Formula & Space group & Case & Functional & Remark & Result \\
\hline
In$_{3}$As$_{2}$Sb & P6$_{3}$mc, no. 186 & neutral arsenic-site vacancy (site 1 of 2), simulation box of 36 atoms & r2SCAN & - & theoretical gap between the highest occupied and lowest unoccupied levels 0.000 eV \\
antifluorite magnesium silicide & - & ruthenium substituting for magnesium, 1 of 32 replaced & HSE06 & - & theoretical gap between the highest occupied and lowest unoccupied levels 0.000 eV \\
InSb5Te9 & P1 & neutral Te vacancy (site 3 of 9), 30-atom cell & HSE06+D3(BJ) & - & theoretical gap between the highest occupied and lowest unoccupied levels 0.000 eV \\
In$_{5}$Ga$_{2}$Sb$_{7}$ & I-4m2, no. 119 & sulfur substituting for antimony (site 3 of 4), 1 of 14 replaced & HSE06 & - & theoretical gap between the highest occupied and lowest unoccupied levels 0.000 eV \\
2H-MoTe2 & P63/mmc & Ag substituting for Mo, 1 in 8 & rVV10 & doubtful: the moment doesn't fit the electron count, so bands are partly filled on this k-mesh & theoretical gap between the highest occupied and lowest unoccupied levels 0.000 eV \\
Sn6Ge5Si5 & P3m1 & Bi substituting for Ge (site 1 of 5), 1 in 15 & HSE06 & - & theoretical gap between the highest occupied and lowest unoccupied levels 0.000 eV \\
NaBaHgBi & F-43m, no. 216 & neutral sodium-on-mercury antisite, simulation box of 32 atoms & PBEsol & - & theoretical gap between the highest occupied and lowest unoccupied levels 0.000 eV \\
ZrSnS4 & Pmn21 & Mo substituting for Sn, 1 in 4 & HSE06 & doubtful: the run may have ended in a false, metastable or unconverged electronic or spin state & theoretical gap between the highest occupied and lowest unoccupied levels 0.000 eV; total spin moment per cell 0.500 μB; maximum site-projected spin moment 0.594 μB \\
Cs$_{3}$TeO$_{3}$F$_{3}$ & R3, no. 146 & sulfur substituting for fluorine, 1 of 9 replaced & r²SCAN+D3(BJ) & - & theoretical gap between the highest occupied and lowest unoccupied levels 0.990 eV \\
GaAl$_{2}$PSb$_{2}$ & P3m1, no. 156 & indium substituting for aluminum (next to 4 Sb), 1 of 18 replaced & HSE12s & - & theoretical gap between the highest occupied and lowest unoccupied levels 0.160 eV \\
Na3InCl6 & R3 & Pb substituting for Na (site 3 of 3), 1 in 9 & DD-RSH-CAM & - & theoretical gap between the highest occupied and lowest unoccupied levels 2.799 eV; total spin moment per cell 1 μB; maximum site-projected spin moment 0.498 μB \\
wurtz-stannite MgCu$_{2}$SiSe$_{4}$ & - & palladium substituting for copper, 1 of 8 replaced & HSE06 & - & theoretical gap between the highest occupied and lowest unoccupied levels 1.175 eV; total spin moment per cell 1 μB; maximum site-projected spin moment 0.556 μB \\
beta-indium monoselenide & P6$_{3}$/mmc, no. 194 & carbon substituting for selenium, 1 of 16 replaced & RS-DDH & - & theoretical gap between the highest occupied and lowest unoccupied levels 0.744 eV \\
cadmium oxide (CdO) & P3m1, no. 156 & zinc substituting for cadmium (site 2 of 6), 1 of 24 replaced & PBEsol & - & theoretical gap between the highest occupied and lowest unoccupied levels 0.000 eV \\
zircon-type holmium orthovanadate & - & - & r²SCAN0 & - & theoretical gap between the highest occupied and lowest unoccupied levels 5.459 eV; maximum site-projected spin moment 3.975 μB \\
CsK$_{11}$Ga$_{12}$H$_{12}$ & P1, no. 1 & far configuration & HSE06 & doubtful & theoretical gap between the highest occupied and lowest unoccupied levels 0.074 eV \\
mercury(II) cyanamide (HgCN$_{2}$) & P2$_{1}$/c, no. 14 & copper substituting for mercury, 1 of 8 replaced & HSE06 & - & theoretical gap between the highest occupied and lowest unoccupied levels 2.071 eV; total spin moment per cell 1 μB; maximum site-projected spin moment 0.690 μB \\
tin disulfide (SnS$_{2}$) & C2/m, no. 12 & bismuth substituting for sulfur, 1 of 24 replaced & rVV10 & - & theoretical gap between the highest occupied and lowest unoccupied levels 0.273 eV \\
elpasolite K$_{2}$NaFeF$_{6}$ & - & neutral sodium-site vacancy, simulation box of 40 atoms & optPBE-vdW & - & theoretical gap between the highest occupied and lowest unoccupied levels 0.000 eV \\
vysotskite (palladium sulfide) & P4$_{2}$/m, no. 84 & sodium substituting for palladium (site 1 of 3), dopant: Na, 12.5% & LDA & - & theoretical gap between the highest occupied and lowest unoccupied levels 0.000 eV \\
ordered In$_{0.2}$Ga$_{0.8}$As$_{0.2}$Sb$_{0.8}$ & Cm, no. 8 & neutral copper interstitial defect, simulation box of 30 atoms & r2SCAN & - & theoretical gap between the highest occupied and lowest unoccupied levels 0.000 eV \\
ordered NbAs$_{0.5}$P$_{0.5}$ & C2, no. 5 & bismuth substituting for phosphorus (site 2 of 2), 1 of 9 replaced & r²SCAN+SOC & - & theoretical gap between the highest occupied and lowest unoccupied levels 0.000 eV \\
ordered AgSn$_{0.5}$Si$_{0.5}$Te$_{2}$ & Fmm2, no. 42 & aluminum substituting for tin, 1 of 4 replaced & LDA & - & theoretical gap between the highest occupied and lowest unoccupied levels 0.000 eV \\
Ta$_{3}$Nb$_{2}$V$_{2}$N$_{7}$ & P3m1, no. 156 & tungsten substituting for tantalum (site 2 of 3), dopant: W, 8.33% & PBEsol & - & theoretical gap between the highest occupied and lowest unoccupied levels 0.000 eV \\
β-lithium phosphate & Pmn2$_{1}$, no. 31 & nitrogen substituting for oxygen (site 3 of 3), 1 of 16 replaced & GW (G0W0@r²SCAN) & - & theoretical gap between the highest occupied and lowest unoccupied levels 4.158 eV \\
spinel ZnGa2O4 & Fd-3m & Se substituting for Ga, 1 in 8 & GAM & - & theoretical gap between the highest occupied and lowest unoccupied levels 0.641 eV \\
PbTi$_{3}$O$_{7}$ & P2$_{1}$/m, no. 11 & silver substituting for lead, 1 of 4 replaced & PBEsol0 & - & theoretical gap between the highest occupied and lowest unoccupied levels 1.726 eV; total spin moment per cell 1 μB; maximum site-projected spin moment 0.534 μB \\
Ta$_{2}$Nb$_{4}$As$_{3}$P$_{3}$ & C2, no. 5 & germanium substituting for phosphorus (next to 3 Nb and 3 Ta), 1 of 9 replaced & HSE06 & - & theoretical gap between the highest occupied and lowest unoccupied levels 0.000 eV \\
ordered Cd$_{0.125}$Hg$_{0.875}$Te & Cm, no. 8 & selenium substituting for tellurium (site 3 of 8), 1 of 24 replaced & BEEF-vdW & - & theoretical gap between the highest occupied and lowest unoccupied levels 0.000 eV \\
AgAlSnSe$_{4}$ & Imma, no. 74 & - & BEEF-vdW & - & theoretical gap between the highest occupied and lowest unoccupied levels 0.029 eV \\
zinc-blende InSb & F-43m & - & HSE06+SOC & - & theoretical gap between the highest occupied and lowest unoccupied levels 0.153 eV \\
NaTbS$_{2}$ & R-3m, no. 166 & - & HSE06 & - & theoretical gap between the highest occupied and lowest unoccupied levels 3.000 eV; maximum site-projected spin moment 5.899 μB \\